Simulation summary

r2SCAN+SOC gives Mo1 N4 W1 Zn2 (P-6m2, #187) an electron effective mass m* of 0.49 m_0.
PBEsol gives half-Heusler NbCoGe an electron effective mass m* of 0.24 m_0.
r2SCAN gives BiSO3F (P21/m) (remark: doubtful) an electron effective mass m* of 0.98 m_0.
rMGGAC gives a nanosheet of Cr1 S2 (R3m, #160) (number of layers: 1) an electron effective mass m* of 0.87 m_0.